a-Ga<sub>2</sub>O<sub>3</sub>, O atom (bonded to 3 Ga; 3.40 Å from the defect) at interstitial H (charge -1; as H on metal; nearest metals Ga at 1.5 Å, Ga at 2.9 Å, Ga at 2.9 Å, Ga at 3.0 Å and Ga at 3.3 Å) by HSE06 on r2SCAN geometries (remark: such values missed their lab check; a learned potential made the glass; usually not the lowest form at this charge) → ¹⁷O quadrupole coupling constant (C_Q) 6.15 MHz
amorphous InGaZnO4 of low density (5.24 g/cm³), O atom (bonded to 2 In and 1 Zn; 1.68 Å from the defect) at interstitial H (charge -1; as a hydroxyl; nearest metals Ga at 2.5 Å, In at 2.6 Å, Zn at 2.8 Å, In at 3.0 Å and In at 3.1 Å) by r²SCAN (remark: such values missed their lab check; a learned potential made the glass; metals trap two of the electrons, and in HSE06 such forms are almost never as stable as charge +1) → ¹⁷O quadrupole coupling constant (C_Q) 3.33 MHz, quadrupole asymmetry parameter η 0.67
amorphous multicomponent oxide with In, Ga and Zn cations in a mole ratio of 5:1:3, O atom (bonded to 1 In, 1 Ga and 1 Zn; to 2 In, 1 Ga and 1 Zn without the defect; 1.54 Å from the defect) at interstitial H (charge -1; as a hydroxyl; nearest metals Ga at 2.4 Å, Ga at 2.6 Å, Zn at 2.6 Å, In at 2.7 Å and In at 2.8 Å) by HSE06 on r2SCAN geometries (remark: such values missed their lab check; a learned potential made the glass; it may ionize in a larger cell; metals trap two of the electrons, and in HSE06 such forms are almost never as stable as charge +1; includes a lasting rearrangement of the glass) → ¹⁷O quadrupole coupling constant (C_Q) -3.07 MHz
amorphous multicomponent oxide with In, Ga and Zn cations in a mole ratio of 1:1:4, O atom (bonded to 1 Ga and 2 Zn; 2.91 Å from the defect) at an O vacancy holding one H (charge -1; as H on metal; the missing O was bonded to 4 Zn; nearest metals Zn at 1.1 Å, Zn at 1.6 Å, Zn at 2.2 Å, Zn at 3.2 Å and Zn at 3.3 Å) by r²SCAN (remark: such values missed their lab check; a learned potential made the glass; metals trap two of the electrons, and in HSE06 such forms are almost never as stable as charge +1; includes a lasting rearrangement of the glass) → ¹⁷O quadrupole coupling constant (C_Q) -4.77 MHz, quadrupole asymmetry parameter η 0.34